According to r²SCAN, Ca2Rh4GeP3 [P-4m2] has a 400–700 nm absorption cross section per volume of a sphere in water in the small-particle limit of 25 μm²/μm³ and a 700–1350 nm absorption cross section per volume of a sphere in water in the small-particle limit of 5.7 μm²/μm³. According to r²SCAN shifted to the HSE06 gap, Na6UMo4O18 [P-1] has a RI at 589 nm (46° from the c axis) of 1.87, a n (λ = 589 nm, E at 28° to b) of 1.88 and a 589 nm refractive index along an indicatrix axis inclined at 42° to a of 1.89. According to HSE06, LiSrLa3FeO8 [Amm2] has a size of the largest magnetic moment inside any iron atomic sphere of 3.15 μB and a size of the largest magnetic moment inside any oxygen atomic sphere of 0.14 μB. According to r²SCAN, ScZrCS [P-6m2] has a bare conduction-electron plasma energy Ep of 3.46 eV, a smallest eigenvalue of the unscreened plasma frequency tensor of 1.32 eV, a lowest plasmon energy of 0.99 eV, a spectral width of the transmission window above the plasmon of 0.00 eV, a solar absorptance at zero transmittance of 58 % and a luminous transmittance T_lum for a 10 nm thin film of 32 %.